Computed values

We ran scalar-relativistic PBE0 on an isolated Ag⁰–Pb⁰ atom pair (spin treatment: unrestricted, state: lowest found) (remark: unlike r2SCAN's) and found that its N↑ − N↓ at 0.6 Å separation is 3.
When an isolated Zr⁰–Hg⁰ atom pair (spin treatment: unrestricted, state: lowest found) is calculated with scalar-relativistic CCSD(T) (remark: unlike r2SCAN's), the N↑ − N↓ at 1 Å separation is 2, the N↑ − N↓ at 2.6 Å separation is 2 and the N↑ − N↓ at 2.8 Å separation is 2.
When an isolated Mg⁰–Pb⁰ atom pair (spin treatment: unrestricted, state: lowest found) is calculated with scalar-relativistic r2SCAN, the N↑ − N↓ at 0.6 Å separation is 0.00, the N↑ − N↓ at 0.7 Å separation is 0.00, the N↑ − N↓ at 1 Å separation is 2, the N↑ − N↓ at 1.1 Å separation is 2, the N↑ − N↓ at 1.2 Å separation is 2 and the N↑ − N↓ at 1.3 Å separation is 2.
When an isolated Na⁰–Pd⁰ atom pair (spin treatment: unrestricted, state: lowest found) is calculated with scalar-relativistic r2SCAN, the N↑ − N↓ at 1.3 Å separation is 1, the N↑ − N↓ at 1.4 Å separation is 1, the N↑ − N↓ at 1.5 Å separation is 1, the N↑ − N↓ at 1.6 Å separation is 1, the N↑ − N↓ at 1.8 Å separation is 1 and the N↑ − N↓ at 2 Å separation is 1.
We ran scalar-relativistic PBE0 on an isolated He⁰–Os⁰ atom pair (spin treatment: unrestricted, state: lowest found) (remark: unlike r2SCAN's) and found that its N↑ − N↓ at 0.35 Å separation is 2, its N↑ − N↓ at 0.4 Å separation is 2, its N↑ − N↓ at 0.45 Å separation is 2, its N↑ − N↓ at 0.5 Å separation is 2, its N↑ − N↓ at 0.6 Å separation is 2 and its N↑ − N↓ at 0.7 Å separation is 2.
When an isolated Sr⁰–W⁰ atom pair (spin treatment: unrestricted, state: lowest found) is calculated with scalar-relativistic Hartree-Fock (remark: unlike r2SCAN's), the N↑ − N↓ at 0.35 Å separation is 2, the N↑ − N↓ at 1.5 Å separation is 2, the N↑ − N↓ at 1.6 Å separation is 2, the N↑ − N↓ at 1.8 Å separation is 4, the N↑ − N↓ at 2 Å separation is 6 and the N↑ − N↓ at 2.2 Å separation is 6.
We ran scalar-relativistic LDA on an isolated Sr⁰–Lu⁰ atom pair (spin treatment: unrestricted, state: lowest found) (remark: unlike r2SCAN's) and found that its N↑ − N↓ at 0.5 Å separation is 1, its N↑ − N↓ at 0.6 Å separation is 1 and its N↑ − N↓ at 0.7 Å separation is 1.
We ran scalar-relativistic r2SCAN on an isolated Mo⁰–I⁰ atom pair (spin treatment: unrestricted, state: lowest found) and found that its N↑ − N↓ at 2.4 Å separation is 5.
We ran scalar-relativistic r2SCAN on an isolated Li⁰–C⁰ atom pair (spin treatment: unrestricted, state: lowest found) and found that its N↑ − N↓ at 0.05 Å separation is 1, its N↑ − N↓ at 0.07 Å separation is 1, its N↑ − N↓ at 0.1 Å separation is 1, its N↑ − N↓ at 0.125 Å separation is 1, its N↑ − N↓ at 0.15 Å separation is 1 and its N↑ − N↓ at 0.2 Å separation is 1.
We ran scalar-relativistic r2SCAN on an isolated K⁰–Pd⁰ atom pair (spin treatment: unrestricted, state: lowest found) and found that its N↑ − N↓ at 0.25 Å separation is 1, its N↑ − N↓ at 0.3 Å separation is 1, its N↑ − N↓ at 0.35 Å separation is 3, its N↑ − N↓ at 0.4 Å separation is 1, its N↑ − N↓ at 0.45 Å separation is 1 and its N↑ − N↓ at 0.5 Å separation is 1.
We ran scalar-relativistic PBE0 on an isolated Ag⁰–Pt⁰ atom pair (spin treatment: unrestricted, state: lowest found) (remark: unlike r2SCAN's) and found that its N↑ − N↓ at 0.45 Å separation is 3.
When an isolated pair of neutral Zn and Tl atoms (lowest electronic state found, spin-unrestricted) is calculated with scalar-relativistic r2SCAN, the N↑ − N↓ at 0.35 Å separation is 3, the N↑ − N↓ at 0.45 Å separation is 1, the N↑ − N↓ at 0.5 Å separation is 1, the N↑ − N↓ at 0.6 Å separation is 1, the N↑ − N↓ at 0.7 Å separation is 1 and the N↑ − N↓ at 0.8 Å separation is 1.
We ran scalar-relativistic r2SCAN on an isolated pair of neutral Rb and Re atoms (lowest electronic state found, spin-unrestricted) and found that its N↑ − N↓ at 1.4 Å separation is 2, its N↑ − N↓ at 1.5 Å separation is 2, its N↑ − N↓ at 2 Å separation is 2, its N↑ − N↓ at 2.2 Å separation is 4, its N↑ − N↓ at 2.4 Å separation is 4 and its N↑ − N↓ at 2.6 Å separation is 4.
When an isolated Mn⁰–Se⁰ atom pair (spin treatment: unrestricted, state: lowest found) is calculated with scalar-relativistic r2SCAN, the N↑ − N↓ at 0.25 Å separation is 1, the N↑ − N↓ at 0.3 Å separation is 3, the N↑ − N↓ at 0.35 Å separation is 1, the N↑ − N↓ at 0.4 Å separation is 1, the N↑ − N↓ at 0.45 Å separation is 1 and the N↑ − N↓ at 0.5 Å separation is 1.
When an isolated Ge⁰–Nb⁰ atom pair (spin treatment: unrestricted, state: lowest found) is calculated with scalar-relativistic r2SCAN (remark: spin-contaminated, so the true ground state's may differ), the N↑ − N↓ at 2.2 Å separation is 3.
When an isolated pair of neutral Zn and Ru atoms (lowest electronic state found, spin-unrestricted) is calculated with scalar-relativistic r2SCAN, the N↑ − N↓ at 1.3 Å separation is 0.00, the N↑ − N↓ at 1.4 Å separation is 0.00, the N↑ − N↓ at 1.5 Å separation is 2, the N↑ − N↓ at 1.6 Å separation is 2, the N↑ − N↓ at 1.8 Å separation is 2 and the N↑ − N↓ at 2 Å separation is 2.